First-principles data

* zinc-blende InP (F-43m, No. 216), point defect Ta_In: r²SCAN+rVV10 with HSE06 band edges (+2/+1) thermodynamic transition level above the valence band edge 0.57 eV, (+2/+1) thermodynamic transition level below the conduction band edge 0.85 eV, (+1/0) thermodynamic transition level above the valence band edge 0.91 eV, (+1/0) thermodynamic transition level below the conduction band edge 0.50 eV
* (0001) hexagonal Si1 Sn3 Zr5 surface (P6₃/mcm, No. 193), Zr₃Sn₃-terminated, with Zr₂Si beneath: r2SCAN meta-GGA electron work function 4.08 eV